DD-r2SCAN gives an Al(Hf) center in ordered Hf₀.₅Zr₀.₅O₂ (Pc) (an ordered alloy, in its lowest form at each charge) (remark: not checked against measurements) a relaxation volume in charge state -1 with the Fermi level at the valence band maximum of -2.4 Å^3, a relaxation volume for q = -1, EF at the CBM of -4.5 Å^3, a strain derivative of the defect formation energy, dE_f/dε, for biaxial tension in the (001) plane, q = -1, EF at the VBM of 52 meV/% and a dE^f/dε under [100] uniaxial tension, charge state -1, EF = EV of 4 meV/%. r²SCAN gives interstitial N in CuAl2 (I4/mcm) an Ω_rel (supercell size: 192 sites) of 6.9 Å^3 and a shortest defect–Al distance of 1.89 Å. r²SCAN predicts that the V_Ti–H complex in titanium disilicide (Fddd) (H next to 2 Si and 1 Ti) (remark: rough, from a coarse k-mesh) has an Ω_rel of -1.4 Å^3. r²SCAN gives the C(Si)-v(Si) complex in c-elemental silicon (in its lowest form at each charge) a relaxation volume in charge state +1 with the Fermi level at the valence band maximum of -23.8 Å^3, a relaxation volume for q = +1, EF at the CBM of -26.6 Å^3, a strain derivative of the defect formation energy, dE_f/dε, for biaxial tension in the (001) plane, q = +1, EF at the VBM of 182 meV/%, a strain derivative of the defect formation energy for uniaxial stress along [110] (tensile strain positive), charge state +1, EF at the VBM, minimum over defect orientations of 12 meV/% and an upper limit over orientations of the formation energy vs. tensile strain slope, uniaxial stress along [110], charge +1, Fermi energy at the valence band edge of 159 meV/%. HSE gives a C(N) center in wurtzite aluminium nitride (P6₃mc) (in its lowest form at each charge) (remark: not checked against measurements) a relaxation volume of the defect with charge 0 of 3.8 Å^3, a slope of the defect formation energy versus biaxial strain in the (001) plane (tensile positive) for charge state 0 of -135 meV/%, a lowest slope of formation energy vs. tensile strain among defect orientations, uniaxial stress along [100], charge 0 of -52 meV/% and a highest slope of formation energy vs. tensile strain among defect orientations, uniaxial stress along [100], charge 0 of -46 meV/%. r²SCAN predicts that the v(O)-v(O) complex in alpha-beryllium monoxide (in its lowest form at each charge) (remark: not checked against measurements) has a relaxation volume of the defect with charge 0 of -3.6 Å^3, a slope of the defect formation energy versus biaxial strain in the (001) plane (tensile positive) for charge state 0 of 77 meV/% and a strain derivative of the defect formation energy under uniaxial tension along [100], charge state 0 of 29 meV/%. r²SCAN gives a Ca(Zr) center in monoclinic zirconium(IV) oxide (P2₁/c) (in its lowest form at each charge) (remark: not checked against measurements) a relaxation volume in charge state -2 with the Fermi level at the valence band maximum of 9.1 Å^3, a relaxation volume for q = -2, EF at the CBM of 8.8 Å^3, a strain derivative of the defect formation energy, dE_f/dε, for biaxial tension in the (001) plane, q = -2, EF at the VBM of -197 meV/% and a dE^f/dε under [100] uniaxial tension, charge state -2, EF = EV of -117 meV/%. DD-r2SCAN predicts that an As(Sn) center in rutile tin(IV) oxide (P4₂/mnm) (in its lowest form at each charge) (remark: not checked against measurements) has a relaxation volume in charge state +1 with the Fermi level at the valence band maximum of -10.6 Å^3, a relaxation volume for q = +1, EF at the CBM of -2.0 Å^3, a strain derivative of the defect formation energy, dE_f/dε, for biaxial tension in the (001) plane, q = +1, EF at the VBM of 152 meV/% and a dE^f/dε under [100] uniaxial tension, charge state +1, EF = EV of 30 meV/%.